Calculations on monoclinic Ti2V5Mo4 (space group C2/m, monoclinic) with r2SCAN yield an absorption of a small sphere in water (400 to 700 nm) of 11 μm²/μm³ and an absorption of a small sphere in water (700 to 1350 nm) of 4.0 μm²/μm³.
With r2SCAN, we obtain for tetragonal MgRh4Zn2In (space group P4/mmm, tetragonal) an absorption of a small sphere in water (400 to 700 nm) of 20 μm²/μm³ and an absorption of a small sphere in water (700 to 1350 nm) of 7.9 μm²/μm³.
With r2SCAN, we obtain for hexagonal RhNb3Se6 (space group P6322, hexagonal) an absorption of a small sphere in water (400 to 700 nm) of 10 μm²/μm³ and an absorption of a small sphere in water (700 to 1350 nm) of 6.2 μm²/μm³.
Calculations on Cu3HfSe4 (space group P-43m) with r2SCAN yield an absorption of a small sphere in water (400 to 700 nm) of 1.5 μm²/μm³ and an absorption of a small sphere in water (700 to 1350 nm) of 9.2 μm²/μm³.
Calculations on Hf10Ga3Sb3 (space group P-62m) with r2SCAN yield an absorption of a small sphere in water (400 to 700 nm) of 14 μm²/μm³ and an absorption of a small sphere in water (700 to 1350 nm) of 4.8 μm²/μm³.
With r2SCAN, we obtain for Tb2BiO2 (space group I4/mmm) an absorption of a small sphere in water (400 to 700 nm) of 27 μm²/μm³ and an absorption of a small sphere in water (700 to 1350 nm) of 3.3 μm²/μm³.
Calculations on Ba3PtAu (space group Cmmm) with r2SCAN yield an absorption of a small sphere in water (400 to 700 nm) of 32 μm²/μm³ and an absorption of a small sphere in water (700 to 1350 nm) of 9.5 μm²/μm³.
Calculations on tetragonal Hf2Mn2Al (space group P4/mbm, tetragonal) with r2SCAN yield an absorption of a small sphere in water (400 to 700 nm) of 14 μm²/μm³ and an absorption of a small sphere in water (700 to 1350 nm) of 4.8 μm²/μm³.